Simulation summary

V<sub>5</sub>Se<sub>4</sub> (101) (I4/m, #87), 12.3 Å film / HSE06 (remark: doubtful: it includes the strain energy of another functional's geometry) / γ<sub>surf</sub>: 1.2 J m-2